DFT results

[r²SCAN] CaY2Se4 [P2/m], neutral Ca interstitial, 28-atom cell: greatest distance moved by any host atom = 0.081 Å
[r²SCAN] ordered Mg0.5Zn0.25Hg0.25S0.25Se0.75 [Pm]: CBM effective mass = 0.14 mₑ
[GGA-PBEsol] Ta2NbV3Ge4 [Amm2]: calculated band-gap energy = 0.00 eV
[PBEsol+D3(BJ)] GeMg2O4 [R-3] (remark: doubtful: it includes the strain energy of another functional's geometry): formation energy from the elements = -2.31 eV atom⁻¹
[HISS] GeV6W [Pm-3]: N(E) within ~0.4 eV of EF = 0.523 states/eV per atom
[HSE] As2Se5 [Fdd2], P substitutional on Se (P_{Se}) (next to 1 As and 1 Se), 1 out of 20 (remark: doubtful): calculated largest energy gap near the Fermi level = 1.503 eV, net spin magnetic moment per cell = 1 Bohr magnetons, largest single-site spin moment (m_max) = 0.330 Bohr magnetons
[mBEEF] AgCaS3Y [P2_1/m]: directionally averaged hole effective mass (harmonic mean) = 0.646 mₑ
[r²SCAN] Cu3K3P2 [R-3m], neutral He interstitial (He_{i}), 32-atom supercell: calculated largest energy gap near the Fermi level = 1.458 eV, calculated HOMO-LUMO energy gap ΔEHL = 1.458 eV
[r2SCAN-L] Ag3Al4AuSr2 [P-4m2], neutral Sr self-interstitial (Sr_{i}), 30-atom supercell: N(E) within ~0.4 eV of EF = 0.432 states/eV per atom
[r2SCAN+SOC] AsCu3S4 [I-42m], Pb substitutional on As (Pb_{As}), 1 out of 4: N(E) within ~0.4 eV of EF = 0.321 states/eV per atom
[evGW0@PBEsol] Ga2SSe2 [Imm2], neutral Se-on-S antisite defect (Se_{S}), 45-atom supercell: calculated largest energy gap near the Fermi level = 2.341 eV, calculated HOMO-LUMO energy gap ΔEHL = 2.341 eV
[GGA-PBEsol] Ta13Nb3 [Amm2], neutral Nb vacancy (next to 2 Nb and 6 Ta), 32-atom cell, Ta-rich: defect formation enthalpy ΔHf = 3.04 eV